Compound & Space group & Case & Method & Remark & Result \\
\hline
V$_2$PdPtGe$_2$ & Pmc2$_1$ & - & PBEsol & not the ground state & cell volume per atom 14.5 Å³ per atom \\
Hf$_6$Ga$_2$C & P4/mmm & - & BEEF-vdW & - & cell volume per atom 18.8 Å³ per atom \\
BaNa$_2$GeSSe$_3$ & P1 & - & HSE06 & - & average electron effective mass 0.46 m₀ \\
LiSb$_3$O$_4$Cl$_2$ & Amm2 & - & r²SCAN & - & polycrystalline transverse sound velocity 2.302 km s⁻¹; Debye temperature Θ$_D$ from the average sound velocity 300.3 K \\
Nb$_3$MoAs$_6$ & Cm & pressure: 9 GPa & r²SCAN & - & cell volume per atom 17.4 Å³ per atom \\
double perovskite Pb2FeMoO6 & - & on the lattice of Ba2FeMoO6 & PBEsol & - & mean density of states in a window of roughly ±0.2 eV centred on E$_F$ 0.210 states/eV per atom; electron spin polarization in an energy window around E$_F$ -99.26 %; maximum site-projected spin moment 3.715 μB \\
WMnFeGa & F-43m & - & PBEsol+SOC & - & mean density of states in a window of roughly ±0.2 eV centred on E$_F$ 0.167 states/eV per atom \\
Nb$_5$Sn & Cmmm & - & optB88-vdW & - & cell volume per atom 18.9 Å³ per atom \\